CdZnSn2GeTe5 in R3m by r2SCAN → mean atomic volume 31.6 Å3/atom
LaNi3O6 in C2/m by r²SCAN+U → computed minimum direct band gap 0.69 eV
PbO2 in Fm-3m by r2SCAN → net magnetic moment μ 0.00 μ_B/atom
SrMgOTe in P6_3mc by r2SCAN → formation enthalpy -2.09 eV atom⁻¹
YScO2S in P3m1, (01-11) surface by r2SCAN → surface energy per unit area 0.73 J/m^2
Zn10Ni3O16 in C2/m, temperature: 300 by Boltzmann equation in r²SCAN+U → average frequency-normalised phonon broadening at room temperature at the r2SCAN+U level 4.3 %, proportion of κ_lat carried by intermode tunnelling at room temperature calculated with r2SCAN+U 34 %
YSiHBrF3 in P2/m by r2SCAN → electronic dielectric permittivity εel (r2SCAN meta-GGA) 2.81
Mn3Ni2Cu in P-3m1, (0001) surface by r2SCAN → work function 4.04 eV
Pb2Si3O6(TeO3)2 in P2_13, temperature: 300 by r2SCAN → largest principal value of the lattice thermal conductivity tensor at room temperature calculated with the r²SCAN functional 1.64 W/m·K, average lattice thermal conductivity κL at room temperature without isotope scattering (Boltzmann transport equation, r2SCAN) 1.64 W/m·K, four-phonon scattering fraction for heat-carrying modes at room temperature from the Boltzmann transport equation with r2SCAN 9.0 %, MFP below which phonons contribute 50% of κ_lat at room temperature (r²SCAN, BTE) 65.4 nm, a-axis lattice thermal conductivity at room temperature (r2SCAN, phonon BTE) 1.64 W/m·K, lattice thermal cond. κ_latt ∥ b (T = 300 K, r2SCAN, Boltzmann eq.) 1.64 W/m·K
V3Si2O8 in Pc by r²SCAN+U → crystal density 4.25 g/cm3, energy relative to competing phases 26 meV/atom
ZrRhSn in Cm by r2SCAN → rigidity modulus 62 GPa, Young's modulus E 161 GPa
ScTaO4 (scandium tantalate) in I4_1/a, (110) slab by r2SCAN → surface energy per unit area 0.90 J/m^2
Sc3Pt8In19 in P6_3/mmc by r2SCAN → mean atomic volume 21.5 Å3/atom
Cs4CdIn2Si20 in P4_2/mmc, temperature: 300 by r2SCAN → c-axis κ_lat at room temperature from first-principles Boltzmann transport (r²SCAN) 5.32 W/m·K
NaTaNb2O5F6 in C2/c by r²SCANh → computed Eg 4.65 eV
MgZn4Be3Te8 in P1 by r2SCAN → bulk modulus B 51 GPa
Cs2Rb4O in I4_1/acd, wavelength: 633, thickness: 10 by PBEsol → reflectance difference between polarizations at 633 nm 10 points, volume-normalized absorption cross-section of a small spherical particle in water, averaged over λ = 400–700 nm 16.2 μm² per μm³, volume-normalized absorption cross-section of a small spherical particle in water, averaged over λ = 700–1350 nm 56.5 μm² per μm³, average interband ε2 from 800 to 2500 nm 6.0
OsCu5AgBe3 in P4mm by LDA → net magnetic moment μ 0.00 μ_B/atom
RbLi2I3 in Pmn2_1 by r2SCAN → electronic dielectric permittivity εel (r2SCAN meta-GGA) 2.90
HfO2 (hafnium oxide) in I4_1/amd, temperature: 300 by Boltzmann equation in PET-OMat, on a structure that the potential relaxed and DFT didn't → wave-like tunneling fraction of κL at room temperature from the Boltzmann transport equation with a machine learning potential 1.80 %, Γ_4ph/Γ_total of heat-carrying modes (300 K, BTE, ML potential) 7.6 %, κ-weighted median phonon MFP (MLIP, BTE, 300 K) 38.5 nm, BTE-calculated a-axis lattice thermal conductivity κL at room temperature using a machine learning potential (MLP) 20.44 W/m·K, lattice thermal conductivity κb at room temperature from BTE calculations with an ML potential 20.44 W/m·K, κL,c(300 K) from MLIP + phonon BTE 9.97 W/m·K; vs measured: HfO2 (phase not stated): thermal conductivity = 1.73 W/(m K) (ceramic, density 9.0 g/cm3), thermal conductivity = 1.73 W/(m K) (ceramic)
ZnGe5As2 in R3m, temperature: 300 by Boltzmann equation in PET-MAD, on a structure that the potential relaxed and DFT didn't → average κL at room temperature (MLIP, BTE) 17.53 W/m·K, lattice thermal conductivity along the most conductive direction at room temperature from the Boltzmann transport equation with a machine-learned potential 20.96 W/m·K, min. principal κL (300 K, BTE, MLIP) 10.66 W/m·K, anisotropy factor κ_lat(max)/κ_lat(min) at room temperature from the BTE with MLIP force constants 1.97, directionally averaged lattice thermal conductivity κL of the isotopically pure crystal at room temperature from the phonon BTE with an ML potential 18.40 W/m·K, average fractional linewidth Γ/ω at room temperature from the phonon BTE with an ML potential 0.78 %
Zr6S in F222, (113) surface by r2SCAN → surface energy per unit area 1.57 J/m^2
Y7Ac8ScO24 in P-1 by r²SCAN, of the electrons alone, at long wavelengths → birefringence magnitude 0.036, refractive index 2.044
HgAs2 in P-3m1 by HSE06+D3 → crystal density 8.05 g/cm3, energy relative to competing phases 85 meV/atom
Bi4Sc2In6Ga4O21 in Cm by r2SCAN → transparency bandwidth above the lowest plasmon energy 0.16 eV, hyperbolic bandwidth 0.75 eV, CIE 1976 a,b chroma 21, L* value 49, CIELAB red–green component -21, color coordinate b* -3
3R-indium monoselenide by r²SCAN+rVV10 → net magnetic moment μ 0.00 μ_B/atom
AuAlTe2 in I-42d by HSE06 → computed Eg 1.13 eV
YZr3S6 in C2/m by r²SCAN+rVV10 → mean atomic volume 21.8 Å3/atom
Mg3Zr9C2N10 in P-3m1 by PBEsol → mean atomic volume 11.7 Å3/atom
SrLu3GaSiO9 in P2_1/c by r2SCAN → rigidity modulus 69 GPa
HgZn2Te3 in Imm2, wavelength: 670, thickness: 2500, diameter: 30, bias: 5, gap: HSE06, bands: semilocal by HSE06, with r²SCAN's spin-orbit correction → computed energy gap of the photodiode's absorbing layer 1.04 eV
NaLiC12 in P-6m2, spin-orbit: if heavy by anisotropic Eliashberg theory in r²SCAN → Tc (anisotropic Eliashberg, r2SCAN, any SOC correction included) 1.2 K